Calculated properties

crystal, symmetry, system, theory, remark, result
"HF adsorbed on Si(111), with one OH on each top Si atom", -, "coverage 0.87 per nm², intact", r2SCAN+rVV10, not checked against measurements; an idealized termination, ΔE_ads (negative means binding) -0.80 eV
quartz (silica), P3_221, "phosphorus-for-oxygen substitution (P_O), total magnetization (μB): 1 for q = 0, 0 for q = -1", HSE06, such values missed their lab check, "relaxation energy in charge state 0, from the equilibrium geometry of charge state -1 1.01 eV; mean number of phonons emitted (Huang–Rhys factor) on relaxing in charge state 0 from the charge -1 geometry 19; effective phonon energy ħΩ in charge state 0, along the 0/-1 configuration coordinate 41 meV; relaxation energy in charge state -1, from the equilibrium geometry of charge state 0 1.00 eV; mean number of phonons emitted (Huang–Rhys factor) on relaxing in charge state -1 from the charge 0 geometry 19; effective phonon energy ħΩ in charge state -1, along the 0/-1 configuration coordinate 42 meV"